Computed values

Crystal, Symmetry, Functional, Result
tetragonal WGe₂, #139, r2SCAN, superconducting transition temperature for μ* = 0.10 0.00 K; superconducting transition temperature for μ* = 0.16 0.00 K
tetragonal MgInAlS₄, #82, r2SCAN, E above hull 15 meV/atom; cohesive energy Ec 4.00 eV atom⁻¹; ρ 2.90 g/cc